BiSbTe3 in P2/m, no. 10, Mg incorporated on the Bi sublattice, chemically ordered alloy by DD-RSH-CAM + a hydrogenic model with r2SCAN's band mass (remark: an unsure finite-size correction; spin-orbit coupling matters here, and is left out; this method missed its lab check) → ε(0/1-) − Ev 0.00 eV, Ec − ε(0/1-) 0.47 eV